PbCd5Te6 [R3, rhombohedral]; DFT (PBEsol); lowest optical-branch frequency at the BZ center (negative for an imaginary mode): 23.04 cm-1
Hf5Co [P4/mmm]; DFT (r2SCAN); lowest optical-branch frequency at the BZ center (negative for an imaginary mode): 48.16 cm-1
AcScTeO6 [P312, trigonal], [0001] axis strained uniaxially by +2%; DFT (r2SCAN); energy relative to the unstrained structure: 2.103 meV atom⁻¹; stress along the uniaxial loading direction (positive for tension): 2.316 GPa
ZnMoO4 [P21/c], -0.5% biaxial strain in the (001) plane; PET-OMAD-S (machine-learned potential); energy relative to the unstrained structure: 0.046 meV atom⁻¹; average of the two in-plane principal stresses (tension taken as positive): -0.068 GPa
silver aluminum sulfide [R3m, rhombohedral]; DFT (PBEsol); energy relative to the R-3m phase: 26.19 meV atom⁻¹
Fr2LuAgI5Br [I4mm, tetragonal]; r²SCAN+SOC; average volume per atom: 42.2 Å³ per atom
NiCuGaAl [F-43m, cubic]; DFT (PBEsol); bulk modulus B: 154 GPa
SrAsPN4 [Cc], on the lattice of CaAsPN4; r²SCAN50+SOC; calculated lowest direct band-gap energy E_dir: 8.173 eV
MAX-phase V2CGe; SOGGA11; near-Fermi-level density of states (DOS, window half-width ≈ 0.2 eV): 0.726 states/eV per atom
WMo3N4 [Cmm2, orthorhombic]; DFT (PBEsol); cell length a: 5.672 Å; b-axis lattice constant: 5.689 Å; lattice constant c: 4.930 Å; crystal density: 11.02 g cm⁻³; average nearest-neighbor distance ⟨dNN⟩: 2.153 Å
TiAuZn [P4mm, tetragonal]; HISS; average volume per atom: 16.2 Å³ per atom
zinc-blende aluminum nitride, +1% (001) biaxial strain; DFT (r2SCAN); energy relative to the unstrained structure: 1.793 meV atom⁻¹; average of the two in-plane principal stresses (tension taken as positive): 2.875 GPa
Cs2SnCl5Br [I4mm, tetragonal]; DFT (PBEsol); VRH shear modulus G: 6.07 GPa; E_Hill: 15.34 GPa; stiffness matrix element C11: 19.74 GPa; stiffness matrix element C12: 5.23 GPa; stiffness matrix element C13: 7.80 GPa
Sc2S2Te [Immm, orthorhombic]; DFT (PBEsol) (remark: doubtful); static relative permittivity: 22.1
AgAlSiSe4 [I-4, tetragonal]; DFT (PBEsol); lowest optical-branch frequency at the BZ center (negative for an imaginary mode): 48.30 cm-1; orientationally averaged electronic relative permittivity εr,∞: 6.993; long-wavelength refractive index n∞ averaged over polarisation directions: 2.644; refractive index difference ne − no: 0.006
InBPSb [R3m], -1.5% uniaxial strain along [0001]; vdW-DF3-opt1; energy relative to the unstrained structure: 2.619 meV atom⁻¹; stress along the uniaxial loading direction (positive for tension): -2.516 GPa
GaAl2N2Sb [I-4m2, tetragonal]; DFT (r2SCAN); near-Fermi-level density of states (DOS, window half-width ≈ 0.2 eV): 0.415 states/eV per atom; isotropically averaged Drude plasma energy: 5.128 eV; Drude plasma frequency for light polarized in the basal plane: 6.017 eV; c-axis unscreened plasma energy: 2.544 eV; direction-averaged ρλ: 14.79 10⁻¹⁶ Ω m²; ρ0λ within the basal plane: 12.31 10⁻¹⁶ Ω m²
Nb2IrZn [P4/mmm, tetragonal]; WC; enthalpy of formation: -0.29 eV/atom
TaMoIrPt [Pmmm, orthorhombic]; MACE-MPA-0 (machine-learned potential) (remark: without LO-TO splitting); highest Γ-point phonon frequency: 174 cm-1
TiCuAl5 [P4/mmm, tetragonal]; DFT (LDA); enthalpy of formation: -0.24 eV/atom
strontium carbonate [R3m, rhombohedral], [1-100] axis strained uniaxially by -1%; MACE-MPA-0 (machine-learned potential); lowest optical-branch frequency at the BZ center (negative for an imaginary mode): 52.92 cm-1
cobalt monoboride [Pnma, orthorhombic], [001], [010] shear strain component = +3%; hybrid DFT (HSE06) (remark: without LO-TO splitting); highest Γ-point phonon frequency: 737 cm-1
RbBaCO3F [P-6m2]; hybrid DFT (HSE06); calculated VBM–CBM gap: 5.68 eV
Y3Sc2GaN6 [P3m1, trigonal]; DFT (PBEsol); crystal density: 5.691 g cm⁻³; average nearest-neighbor distance ⟨dNN⟩: 2.299 Å; cell length a: 3.292 Å; lattice constant c: 15.87 Å; average Ga-site bond length (6 nearest neighbors): 2.225 Å
SrPdSb [P-6m2, hexagonal], +3% uniaxial deformation along [1-100], cell otherwise fixed; hybrid DFT (HSE06); near-Fermi-level density of states (DOS, window half-width ≈ 0.2 eV): 0.479 states/eV per atom; mean magnitude of the group velocity on the Fermi surface: 6.216 10⁵ m/s; stress along the uniaxial loading direction (positive for tension): 2.777 GPa
Cd2Zn2SeTe3 [Pmm2, orthorhombic]; Stillinger-Weber (force field); bulk modulus B: 52 GPa
WSnMo2S8 [P-6m2, hexagonal]; r²SCAN+D3(BJ); enthalpy of formation: -0.77 eV/atom
SnPt2S2Te4 [C2/m, monoclinic]; HSE06+D3(BJ); enthalpy of formation: -0.48 eV/atom
WCu5 [R32], on the lattice of WPt5; DFT (r2SCAN) (remark: doubtful: the cells may be in different spin or electronic states, so their differences needn't come from the stated change); ρλ along the c-axis: 22.14 10⁻¹⁶ Ω m²
YCdSi [P-62m, hexagonal]; DFT (r2SCAN); calculated VBM–CBM gap: 0.00 eV
θ-Al2O3 [C2/m], +2% biaxial strain in the (001) plane; DFT (r2SCAN); calculated VBM–CBM gap: 5.28 eV; vs expt.: unstrained Al2O3 (θ, C2/m): band gap = 7.4 eV
Ag2HgBr2I2 [P1, triclinic], -0.75% (010) biaxial strain; DFT (r2SCAN); calculated lowest direct band-gap energy E_dir: 1.574 eV